{"compound": "ordered In0.2Ga0.2Al0.6As", "space_group": "Cm, monoclinic", "method": "GGA-PBEsol", "hole eff. mass (directional harmonic avg.) [m0]": 0.346, "Hill-averaged shear modulus G_H [GPa]": 37.01, "Hill-averaged Young's modulus [GPa]": 93.98, "ω_max(Γ) of the simulation cell [cm-1]": 358.6, "ΔE_mix vs. Imm2 Ga2Al3As5 and Imm2 In2Al3As5 [meV per atom]": 1.832, "VRH Poisson's ratio": 0.270}